With sX-LDA, we obtain for the (101) surface of HfSb2 (I4/mcm) (11.3 Å film) an electronic DOS in a window of about ±0.2 eV centered on the Fermi energy of 0.343 states/eV per atom.
Calculations on the (100) facet of Au5Cu4Ga2 (C2/m) (film thickness 8.6 Å) with r2SCAN meta-GGA yield an electronic DOS in a window of about ±0.2 eV centered on the Fermi energy of 0.290 states/eV per atom.
With HSE06 hybrid DFT, we obtain for the (100) facet of ZrNiSi (Imm2) (film thickness 7.8 Å) an electronic DOS in a window of about ±0.2 eV centered on the Fermi energy of 0.598 states/eV per atom.
Calculations on the (100) surface of ScRhPtIn (I-4m2) (8.5 Å film) with HSE12s yield an electronic DOS in a window of about ±0.2 eV centered on the Fermi energy of 0.329 states/eV per atom.
Calculations on the (110) facet of RhPd5 (P4/mmm) (film thickness 3.9 Å) with r2SCAN meta-GGA (remark: doubtful) yield an electronic DOS in a window of about ±0.2 eV centered on the Fermi energy of 1.943 states/eV per atom.
With HSE06 hybrid DFT, we obtain for NdNi2P2 (I4/mmm) an electronic DOS in a window of about ±0.2 eV centered on the Fermi energy of 0.227 states/eV per atom, a spin polarization around the Fermi energy of -3.58 % and a maximum local spin moment of 3.006 μ_B.
With optB86b-vdW, we obtain for the (110) facet of Heusler MnRh2Al (film thickness 4.2 Å) an electronic DOS in a window of about ±0.2 eV centered on the Fermi energy of 0.888 states/eV per atom and a maximum local spin moment of 3.750 μ_B.
Calculations on the (10-10) facet of PtCu2 (P-3m1) (film thickness 11.6 Å) with DFT (PBEsol) yield an electronic DOS in a window of about ±0.2 eV centered on the Fermi energy of 0.501 states/eV per atom.
Calculations on the (110) facet of Ti2Ru3Ni2Al3 (P4mm) (film thickness 8.5 Å) with DFT (PBEsol) yield an electronic DOS in a window of about ±0.2 eV centered on the Fermi energy of 0.565 states/eV per atom.
With HSEsol, we obtain for the (10-10) facet of FePt2 (P63/mmc) (film thickness 14.9 Å) an electronic DOS in a window of about ±0.2 eV centered on the Fermi energy of 0.351 states/eV per atom, a spin polarization around the Fermi energy of -27.87 % and a maximum local spin moment of 3.701 μ_B.
Calculations on Nb2V3Mo2 (R-3m) with SOGGA yield an electronic DOS in a window of about ±0.2 eV centered on the Fermi energy of 1.210 states/eV per atom.
Calculations on HfTaGe (I4/mmm) with DFT (PBEsol) yield an electronic DOS in a window of about ±0.2 eV centered on the Fermi energy of 0.425 states/eV per atom, a shear modulus (VRH average) of 68.92 GPa, a Hill Young's modulus EH of 182.0 GPa, a second-order elastic constant C11 of 214.9 GPa, a second-order elastic constant C12 of 184.8 GPa and a second-order elastic constant C13 of 96.57 GPa.
Calculations on the (100) facet of Ba8Ca (I4/mmm) (film thickness 19.1 Å) with DFT (PBEsol) yield an electronic DOS in a window of about ±0.2 eV centered on the Fermi energy of 1.899 states/eV per atom.
With DFT (PBEsol), we obtain for a (010)-oriented film of Au4CuGa (t_film ≈ 11 Å, surface ∥ parent {001}_tet, Ag replacing the outermost Au) (remark: doubtful) an electronic DOS in a window of about ±0.2 eV centered on the Fermi energy of 0.355 states/eV per atom.
Calculations on a (110)-oriented film of Y2NiZn (around 10 angstroms thick, outermost yttrium swapped out for copper) with BEEF-vdW yield an electronic DOS in a window of about ±0.2 eV centered on the Fermi energy of 0.544 states/eV per atom.
Calculations on a (10-10)-oriented film of Sc2InN (~14 Å thick, indexed on the ordered crystal's axes, outermost In replaced by Tl) with DFT-LDA yield an electronic DOS in a window of about ±0.2 eV centered on the Fermi energy of 0.697 states/eV per atom.
With r2SCAN meta-GGA, we obtain for Pd2NiTe6 (P-31m) (remark: doubtful) an electronic DOS in a window of about ±0.2 eV centered on the Fermi energy of 0.402 states/eV per atom.
With HSE06 hybrid DFT, we obtain for the (100) surface of Nb8Ge (Fmmm) (9.2 Å film) an electronic DOS in a window of about ±0.2 eV centered on the Fermi energy of 0.850 states/eV per atom.
Calculations on the (110) surface of Fe3Co2 (P4/mmm) (5.9 Å film) with r2SCAN meta-GGA yield an electronic DOS in a window of about ±0.2 eV centered on the Fermi energy of 0.571 states/eV per atom, a spin polarization around the Fermi energy of -52.73 % and a maximum local spin moment of 3.141 μ_B.
With r2SCAN+D3(BJ), we obtain for the (10-10) facet of InBiO2 (P63/mmc) (film thickness 14.5 Å) an electronic DOS in a window of about ±0.2 eV centered on the Fermi energy of 0.151 states/eV per atom.
Calculations on the (110) facet of Ir2ZnGa (P4/mmm) (film thickness 10.6 Å) with TM (remark: doubtful) yield an electronic DOS in a window of about ±0.2 eV centered on the Fermi energy of 0.491 states/eV per atom.
Calculations on Mg3Y3Au2Cu (P-62m) with r2SCAN meta-GGA yield an electronic DOS in a window of about ±0.2 eV centered on the Fermi energy of 0.730 states/eV per atom.
Calculations on the (0001) facet of Pt2Cu (P63/mmc) (film thickness 6.6 Å) with HSE06 hybrid DFT (remark: doubtful) yield an electronic DOS in a window of about ±0.2 eV centered on the Fermi energy of 0.339 states/eV per atom.
With r2SCAN meta-GGA, we obtain for the (11-20) facet of Zr2AlC (R-3m) (film thickness 6.6 Å) an electronic DOS in a window of about ±0.2 eV centered on the Fermi energy of 0.729 states/eV per atom.